Simulation summary

| Crystal | Space group | System | Theory | Remark | Result |
|---|---|---|---|---|---|
| TaNb3P4 | Cm | neutral Nb vacancy (site 1 of 3), 24-atom cell, from the pure elements | PET-OMAD-S (machine-learned potential) | - | ΔE_f 3.89 eV |
| TiNi2Pd | P4/mmm | - | GGA-PBEsol | doubtful: the average over energy may be far from the value at the Fermi level itself, and can even change the other way | D(E) averaged from about 0.4 eV below to about 0.4 eV above E_F 0.820 states/eV per atom |
| SrPtAl2Si | I4mm, #107 | - | GGA-PBEsol | - | D(E) averaged from about 0.4 eV below to about 0.4 eV above E_F 0.355 states/eV per atom |
| Zr2IrP | P-1, #2 | substitutional Ti on the Zr site (Ti_Zr) (next to 3 Ir and 4 P), site fraction 1/16 | optB88-vdW | doubtful: it includes the strain energy of another functional's geometry | substitution energy 0.57 eV |
| NaLi2Sb | Fm-3m, #225 | - | HSE06 hybrid DFT | - | formation energy -0.67 eV atom⁻¹ |
| TiHf2NbO8 | Cmm2, #35 | neutral Nb on the Hf site (Nb_Hf) (site 1 of 2), 24-atom simulation cell, with respect to the elemental phases | HSE06 hybrid DFT | doubtful: it includes the strain energy of another functional's geometry | ΔE_f 2.99 eV |
| CaPt2In | P63/mmc, #194 | (10-10) surface plane, slab thickness = 3.9 Å | rev-vdW-DF2 | doubtful: it includes the strain energy of another functional's geometry | surface formation energy 1.41 J/m^2 |
| Mg2Ga2S2Se3 | P-3m1, #164 | isolated sheet, 1 ML | DFT-LDA | - | valence band maximum below the vacuum level 5.11 eV |
| Ag2V3S6Te | P-62m | - | HSE06 hybrid DFT | - | calculated E_gap 0.00 eV |
| Ti2Pd2Sn | R-3m, #166 | - | MACE-MPA-0 (machine-learned potential) | - | volume 16.6 Å³/atom |
| VCoAs | Pnma, #62 | (001) surface plane, slab thickness = 3.4 Å | r2SCAN meta-GGA | doubtful: it includes the strain energy of another functional's geometry | surface formation energy 1.82 J/m^2 |
| HfMoSb4 | Cm, #8 | substitutional Sn on the Sb site (Sn_Sb) (next to 3 Hf and 2 Mo), site fraction 1/32 | r2SCAN meta-GGA | - | unit-cell parameter a 10.32 Å; cell parameter along the b axis 3.655 Å; length of lattice vector c 8.460 Å; mean distance between the dopant and its 5 nearest neighbours 2.979 Å; per-atom volume change ΔV/V_0 -0.068 % |